Simulation summary

## Mg2ZnSnSe4 (I-42m)
PET-OMAD-S (machine-learned potential) results
formation energy: -0.77 eV/atom

## SrCo5P2 (Immm)
PET-OMat-S (machine-learned potential) results
formation energy: -0.42 eV/atom